First-principles data

We ran rev-vdW-DF2 on Ir(EtCp)(CO)2 adsorbed on Ir(111) precovered with 5.6 CO per nm² (in-plane cell area 1.61 nm²) (remark: this method missed its lab check on clean surfaces) and found that its adsorption energy ΔE$_{ads}$ (exothermic negative) is -2.66 eV.